formula & case & theory & remark & result \\
\hline
a-InGaZnO$_{4}$ cooled at a rate of 270 × 10¹² K/s & Ga atom (with a share of the trapped electrons; neighbours O at 1.87, 1.91 and 1.91 Å; nearest metal In at 2.88 Å; 1.59 Å from the defect) at an O vacancy (charge 0; the missing O was bonded to 2 In, 1 Ga and 1 Zn; nearest metals Ga at 1.6 Å, In at 1.9 Å, Zn at 2.0 Å, In at 2.3 Å and In at 3.6 Å) & DFT (r2SCAN) & such values missed their lab check; a learned potential made the glass & ⁷¹Ga quadrupole coupling constant (C_Q) 13.9 MHz; electric-field-gradient (EFG) asymmetry η 0.59 \\
bare TiN(100) slab & reaction [C4H9O3P]H* + RuCp2 → [C4H9O3P]Ru(C5H5)* + CpH (RuCp2 = bis(cyclopentadienyl)ruthenium) at a full inhibitor layer of butylphosphonic acid (bound by BuPO3H2 → PC4H10O3* + ½ H2; 5.6 per nm²), less one molecule per cell,, 1.78 nm² supercell, gas pressure 10 Pa & transition-state theory on r2SCAN+rVV10 & not checked against measurements; with estimated vibrations & Arrhenius activation energy for reaction from the adsorbed state (250 °C) 2.74 eV; log₁₀ of the Arrhenius prefactor for the surface reaction starting from the adsorbed state, in s⁻¹, at 250 °C 12.8; log10 k$_{fwd}$ (k$_{fwd}$ in s⁻¹, adsorbed reactant) at 250 °C -13.6; log10 of the rate constant of the reverse reaction in s⁻¹ at 250 °C 12.5; log10 of the reactive sticking probability at 250 °C -25.0 \\